revPBE run on beta-LiPb, -2.4% [110] uniaxial strain finished: calculated E_gap = 0.00 eV